First-principles data

According to r2SCAN, Ti2ZrPb3O9 (P4/mmm) (remark: doubtful: it includes the strain energy of another functional's geometry) has a formation enthalpy of -2.61 eV atom⁻¹.